1. CH2OH adsorbed on Ru(0001) already carrying 5.9 CO adsorbates per square nanometre, surface cell area 1.02 nm²: rev-vdW-DF2 net QTAIM charge on the adsorbate -0.15 e, work function change upon adsorption, ΔΦ -0.27 eV, upper end of the adsorbate's harmonic vibrational spectrum 3390 cm⁻¹
2. MoI4 adsorbed on Si-terminated Mo3Si(110) precovered with 7.4 Cl per nm², 1.35 nm² cell: rev-vdW-DF2 (remark: the layer rearranges into a higher form than its reference, and a lower one may exist) net QTAIM charge on the adsorbate 0.26 e, work function change upon adsorption, ΔΦ 0.03 eV, upper end of the adsorbate's harmonic vibrational spectrum 218 cm⁻¹
3. rhodium acetylacetonate Rh(acac)3 on rhodium (111) precovered with aluminum at 11.4 atoms/nm², 1.57 nm² cell, acac: acetylacetonate: rev-vdW-DF2 (remark: the surface itself rearranges; the layer has a lower arrangement that the search missed; the search may have missed a lower arrangement of the layer) net QTAIM charge on the adsorbate -3.51 e, work function change upon adsorption, ΔΦ -1.29 eV, upper end of the adsorbate's harmonic vibrational spectrum 3111 cm⁻¹